Relaxed structures from a DFT study of Al(CH3CH(CH2)CH3)3 adsorbed on Al/Ni-terminated NiAl(110) precovered with 6.1 Cl per nm²

They can include metastable forms and reference structures, such as a clean host or a free molecule. Learned potentials proposed many of the starting structures, and made any amorphous part.

A slab (Al57C12Cl10H27Ni56), relaxed in rev-vdW-DF2 with the first 56 atoms held:
162
Lattice="14.112 0 0 -4.704 11.6418 0 0 0 27.5" pbc="T T F"
Ni 0 0 6
Ni 7.056 0 6
Al 4.704 0.832 6
Al 11.76 0.832 6
Ni 2.352 1.663 6
Ni 9.408 1.663 6
Al 0 2.495 6
Al 7.056 2.495 6
Ni 4.704 3.326 6
Ni 11.76 3.326 6
Al 2.352 4.158 6
Al 9.408 4.158 6
Ni 0 4.989 6
Ni 7.056 4.989 6
Al -2.352 5.821 6
Al 4.704 5.821 6
Ni 2.352 6.652 6
Ni 9.408 6.652 6
Al 0 7.484 6
Al 7.056 7.484 6
Ni -2.352 8.316 6
Ni 4.704 8.316 6
Al 2.352 9.147 6
Al 9.408 9.147 6
Ni 0 9.979 6
Ni 7.056 9.979 6
Al -2.352 10.81 6
Al 4.704 10.81 6
Ni 3.528 0 8.037
Ni 10.584 0 8.037
Al 1.176 0.832 8.037
Al 8.232 0.832 8.037
Ni 5.88 1.663 8.037
Ni 12.936 1.663 8.037
Al 3.528 2.495 8.037
Al 10.584 2.495 8.037
Ni 1.176 3.326 8.037
Ni 8.232 3.326 8.037
Al -1.176 4.158 8.037
Al 5.88 4.158 8.037
Ni 3.528 4.989 8.037
Ni 10.584 4.989 8.037
Al 1.176 5.821 8.037
Al 8.232 5.821 8.037
Ni -1.176 6.652 8.037
Ni 5.88 6.652 8.037
Al 3.528 7.484 8.037
Al 10.584 7.484 8.037
Ni 1.176 8.316 8.037
Ni 8.232 8.316 8.037
Al -1.176 9.147 8.037
Al 5.88 9.147 8.037
Ni -3.528 9.979 8.037
Ni 3.528 9.979 8.037
Al 1.176 10.81 8.037
Al 8.232 10.81 8.037
Al 4.734 0.807 9.993
Al 0.017 2.455 10.05
Al 2.381 4.139 10.033
Al 9.404 4.119 10.012
Al -2.324 5.796 10.031
Al 4.716 5.804 10.025
Al 7.071 7.482 10.04
Al 2.331 9.114 10.029
Al -2.335 10.782 10.032
Al 4.706 10.801 10.01
Ni 2.362 11.618 10.039
Al 11.769 0.793 10.059
Ni 9.396 1.638 10.139
Ni 2.377 1.658 10.069
Al 7.067 2.484 10.057
Ni 4.74 3.311 10.096
Ni 11.791 3.303 10.108
Ni 0.017 4.95 10.138
Ni 7.044 4.97 10.086
Ni 2.382 6.63 10.131
Ni 9.409 6.621 10.096
Al 0.034 7.444 10.086
Ni -2.291 8.303 10.134
Ni 4.713 8.305 10.097
Al 9.449 9.129 10.051
Ni 0.01 9.943 10.071
Ni 7.079 9.973 10.125
Ni 9.401 11.608 10.149
Ni 3.613 0.012 11.879
Ni 5.854 1.61 11.945
Ni 1.2 3.353 11.948
Ni 3.572 4.965 11.933
Ni 10.547 4.971 11.871
Ni 5.907 6.577 11.928
Ni 3.49 9.931 11.872
Ni 12.937 1.654 11.997
Ni 8.218 3.312 12.004
Ni -1.218 6.652 11.994
Ni 1.201 8.353 12.04
Ni 8.247 8.369 11.965
Ni -3.481 10.007 11.992
Ni 5.812 11.549 11.97
Al 1.245 0.81 12.107
Al 10.646 2.421 12.085
Al 8.208 5.817 12.12
Al 10.584 7.457 12.1
Al 5.895 9.115 12.137
Al 8.123 0.828 12.19
Al 3.578 2.436 12.166
Al -1.136 4.101 12.185
Al 5.936 4.07 12.248
Al 1.225 5.783 12.155
Al 3.544 7.482 12.181
Al -1.111 9.132 12.238
Al 1.182 10.807 12.199
Al 8.257 10.77 12.241
Cl 1.758 2.278 13.938
Cl 9.828 3.57 13.882
Cl 9.388 0.128 14.001
Cl 1.775 7.087 14.044
Cl 8.933 7.224 13.977
Cl 5.309 7.741 14.005
Cl 13.027 0.492 14.093
Cl 4.438 4.322 14.067
Cl -1.229 5.446 14.054
Cl -2.429 9.578 14.098
H 6.306 0.709 15.059
H 2.428 9.898 15.056
H 7.248 3.596 15.623
H 6.718 5.292 15.784
H 3.026 0.68 15.864
C 6.385 0.732 16.166
C 2.501 9.946 16.155
C 7.317 4.495 16.259
H 8.368 4.824 16.266
H 7.408 1.092 16.386
H 3.534 10.24 16.404
H 0.483 10.598 16.469
H 2.331 8.931 16.551
H 2.429 2.105 16.72
H -3.545 10.937 16.739
C 1.5 10.951 16.734
C 3.127 1.249 16.81
Al 4.981 1.952 16.859
H 4.706 4.481 17.201
H 0.505 0.699 17.613
C 5.359 3.718 17.67
C 6.811 4.226 17.678
C -3.499 11.492 17.689
C 2.627 0.356 17.964
H -1.42 11.11 18.036
H 7.455 3.439 18.119
H 6.346 6.302 18.128
C 1.608 10.969 18.263
C 6.967 5.487 18.535
H -3.857 10.827 18.491
H 8.011 5.837 18.558
H 2.602 11.332 18.571
H 4.986 3.646 18.713
H 1.462 9.968 18.697
H 0.855 11.633 18.725
C 2.678 1.093 19.305
H 2.061 2.006 19.265
H 3.703 1.403 19.568
H 6.644 5.307 19.572
H 2.3 0.466 20.126

A slab (Al57C12Cl10H27Ni56), relaxed in rev-vdW-DF2 with the first 56 atoms held:
162
Lattice="14.112 0 0 -4.704 11.6418 0 0 0 27.5" pbc="T T F"
Ni 0 0 6
Ni 7.056 0 6
Al 4.704 0.832 6
Al 11.76 0.832 6
Ni 2.352 1.663 6
Ni 9.408 1.663 6
Al 0 2.495 6
Al 7.056 2.495 6
Ni 4.704 3.326 6
Ni 11.76 3.326 6
Al 2.352 4.158 6
Al 9.408 4.158 6
Ni 0 4.989 6
Ni 7.056 4.989 6
Al -2.352 5.821 6
Al 4.704 5.821 6
Ni 2.352 6.652 6
Ni 9.408 6.652 6
Al 0 7.484 6
Al 7.056 7.484 6
Ni -2.352 8.316 6
Ni 4.704 8.316 6
Al 2.352 9.147 6
Al 9.408 9.147 6
Ni 0 9.979 6
Ni 7.056 9.979 6
Al -2.352 10.81 6
Al 4.704 10.81 6
Ni 3.528 0 8.037
Ni 10.584 0 8.037
Al 1.176 0.832 8.037
Al 8.232 0.832 8.037
Ni 5.88 1.663 8.037
Ni 12.936 1.663 8.037
Al 3.528 2.495 8.037
Al 10.584 2.495 8.037
Ni 1.176 3.326 8.037
Ni 8.232 3.326 8.037
Al -1.176 4.158 8.037
Al 5.88 4.158 8.037
Ni 3.528 4.989 8.037
Ni 10.584 4.989 8.037
Al 1.176 5.821 8.037
Al 8.232 5.821 8.037
Ni -1.176 6.652 8.037
Ni 5.88 6.652 8.037
Al 3.528 7.484 8.037
Al 10.584 7.484 8.037
Ni 1.176 8.316 8.037
Ni 8.232 8.316 8.037
Al -1.176 9.147 8.037
Al 5.88 9.147 8.037
Ni -3.528 9.979 8.037
Ni 3.528 9.979 8.037
Al 1.176 10.81 8.037
Al 8.232 10.81 8.037
Al 4.717 0.834 10.035
Al 11.764 0.82 10.046
Al 0.001 2.524 10.049
Al 7.042 2.46 10.021
Al 9.399 4.148 10.008
Al 2.361 4.161 10
Ni 2.347 6.651 10.025
Al 7.035 7.473 10.034
Al 2.354 9.141 10.02
Al 9.427 9.164 10.009
Ni 0.051 10.009 10.032
Al -2.34 10.811 10.024
Ni 9.412 1.616 10.114
Ni 2.321 1.66 10.1
Ni 4.702 3.33 10.112
Ni 11.749 3.349 10.119
Ni 0.011 5.028 10.097
Ni 7.046 4.974 10.105
Al -2.343 5.838 10.053
Al 4.697 5.819 10.055
Ni 9.411 6.668 10.136
Al 0.014 7.525 10.065
Ni -2.345 8.312 10.109
Ni 4.692 8.298 10.078
Ni 7.063 9.953 10.133
Al 4.677 10.785 10.062
Ni 2.305 11.602 10.135
Ni 0.025 0.022 10.18
Ni 3.547 0.009 11.923
Ni 12.965 1.693 11.918
Ni 8.206 3.288 11.856
Ni 1.181 3.461 11.93
Ni 10.545 4.962 11.908
Ni 8.25 8.316 11.874
Ni -3.453 9.987 11.929
Ni 5.884 1.629 11.986
Ni 3.484 5.014 11.957
Ni 5.87 6.605 12.003
Ni -1.101 6.658 12.011
Ni 1.252 8.449 12.015
Ni 3.411 9.9 12.033
Ni 5.857 11.582 11.954
Al 3.559 2.401 12.079
Al 8.193 5.806 12.128
Al 1.183 5.959 12.12
Al 3.495 7.45 12.113
Al -1.096 9.214 12.095
Al 8.228 0.725 12.162
Al 10.589 2.473 12.16
Al -1.169 4.213 12.155
Al 5.848 4.203 12.161
Al 10.639 7.486 12.2
Al 5.781 9.142 12.166
Al 8.25 10.811 12.163
Al 1.208 0.817 12.318
Al 1.085 10.89 12.693
Cl 2.638 3.626 13.789
Cl 9.495 8.996 13.806
Cl 9.038 2.08 13.987
Cl 12.394 2.972 14.03
Cl 9.336 5.406 14.033
Cl 6.193 7.766 14.008
Cl 6.99 11.234 14.028
Cl 5.88 2.975 14.063
Cl -2.001 7.122 14.054
H 3.805 0.436 14.45
H 1.686 6.055 14.439
Cl 0.949 0.818 14.498
Al 2.373 9.268 14.453
H 6.388 0.439 14.822
H -1.297 9.623 14.763
C 1.047 11.178 14.823
H 4.22 11.028 14.92
H 0.267 7.975 15.178
H 3.897 6.77 15.33
H 4.804 9.42 15.279
C -0.386 11.544 15.277
C 3.939 10.084 15.412
C 1.736 6.428 15.494
C 1.323 7.899 15.475
C -1.211 10.309 15.619
H 1.449 10.612 15.692
H -0.265 5.662 15.933
H -2.231 10.591 15.913
H 3.466 5.183 16.009
C 3.174 6.243 15.975
H 4.947 1.749 16.289
H 1.044 4.498 16.269
C 0.765 5.564 16.306
H -0.75 9.747 16.448
C 4.363 0.84 16.49
H 1.367 8.28 16.518
H 7.788 0.78 16.708
H 3.343 1.142 16.775
C 3.705 10.329 16.929
H 9.521 0.552 17.033
H 3.279 6.654 16.993
H 2.689 9.997 17.232
C 8.513 0.176 17.275
H 4.819 0.327 17.354
H 0.772 5.879 17.363
H 4.635 8.443 17.533
H 5.729 9.843 17.551
C 4.699 9.516 17.765
H 8.332 0.35 18.347
H 4.516 9.645 18.843

A slab (Al56Cl10Ni56), relaxed in rev-vdW-DF2 with the first 56 atoms held:
122
Lattice="14.112 0 0 -4.704 11.6418 0 0 0 27.5" pbc="T T F"
Ni 0 0 6
Ni 7.056 0 6
Al 4.704 0.832 6
Al 11.76 0.832 6
Ni 2.352 1.663 6
Ni 9.408 1.663 6
Al 0 2.495 6
Al 7.056 2.495 6
Ni 4.704 3.326 6
Ni 11.76 3.326 6
Al 2.352 4.158 6
Al 9.408 4.158 6
Ni 0 4.989 6
Ni 7.056 4.989 6
Al -2.352 5.821 6
Al 4.704 5.821 6
Ni 2.352 6.652 6
Ni 9.408 6.652 6
Al 0 7.484 6
Al 7.056 7.484 6
Ni -2.352 8.316 6
Ni 4.704 8.316 6
Al 2.352 9.147 6
Al 9.408 9.147 6
Ni 0 9.979 6
Ni 7.056 9.979 6
Al -2.352 10.81 6
Al 4.704 10.81 6
Ni 3.528 0 8.037
Ni 10.584 0 8.037
Al 1.176 0.832 8.037
Al 8.232 0.832 8.037
Ni 5.88 1.663 8.037
Ni 12.936 1.663 8.037
Al 3.528 2.495 8.037
Al 10.584 2.495 8.037
Ni 1.176 3.326 8.037
Ni 8.232 3.326 8.037
Al -1.176 4.158 8.037
Al 5.88 4.158 8.037
Ni 3.528 4.989 8.037
Ni 10.584 4.989 8.037
Al 1.176 5.821 8.037
Al 8.232 5.821 8.037
Ni -1.176 6.652 8.037
Ni 5.88 6.652 8.037
Al 3.528 7.484 8.037
Al 10.584 7.484 8.037
Ni 1.176 8.316 8.037
Ni 8.232 8.316 8.037
Al -1.176 9.147 8.037
Al 5.88 9.147 8.037
Ni -3.528 9.979 8.037
Ni 3.528 9.979 8.037
Al 1.176 10.81 8.037
Al 8.232 10.81 8.037
Al 11.774 0.835 10.03
Ni 9.408 1.672 10.032
Al 7.083 2.474 10.036
Al 2.384 4.125 10.049
Al 9.44 4.154 9.998
Al 4.734 5.811 9.998
Al 11.756 5.774 10.029
Ni 9.401 6.654 10.038
Al 0.009 7.441 10.006
Al 7.068 7.484 10.03
Al 9.393 9.121 10.037
Al -2.343 10.78 10.033
Al 4.703 10.803 10.029
Al 4.745 0.807 10.065
Ni 2.391 1.635 10.138
Al 0.027 2.452 10.087
Ni 11.806 3.302 10.137
Ni 7.076 4.982 10.054
Ni 2.358 6.619 10.104
Ni -2.371 8.274 10.071
Ni 4.729 8.32 10.109
Al 2.362 9.133 10.056
Ni 0.011 9.949 10.111
Ni 7.058 9.98 10.108
Ni 9.405 11.595 10.131
Ni 7.091 0.007 10.158
Ni 4.734 3.321 10.152
Ni 0.007 4.926 10.169
Ni 8.33 3.369 11.906
Ni 10.574 4.925 11.945
Ni 3.584 5.084 11.925
Ni -1.207 6.604 11.872
Ni 5.926 6.662 11.904
Ni 1.096 8.289 11.933
Ni -3.558 9.931 11.914
Ni 5.888 11.629 11.906
Ni 12.877 1.636 11.992
Ni 5.935 1.711 12
Ni 1.214 3.349 11.983
Ni 8.246 8.214 11.974
Ni 3.544 10.039 11.985
Ni -1.2 11.626 11.958
Al 6 4.123 12.134
Al 3.528 7.52 12.086
Al -1.216 9.106 12.116
Al 1.196 10.762 12.149
Al 1.195 0.764 12.151
Al 3.595 2.442 12.181
Al 10.577 2.454 12.198
Al 1.213 5.777 12.177
Al 8.291 5.781 12.166
Al 10.59 7.363 12.191
Al 5.888 9.152 12.189
Al 8.212 10.793 12.21
Al 8.325 0.83 12.257
Al -1.186 4.129 12.378
Cl 5.053 5.288 13.884
Cl -0.243 0.77 14.014
Cl 2.363 2.952 14.038
Cl 0.974 7.138 14.008
Cl 4.029 8.79 14.008
Cl -3.001 8.853 13.989
Cl 7.568 9.307 14.028
Cl -0.281 10.823 13.986
Cl 7.026 1.379 14.087
Cl -1.257 4.314 14.554
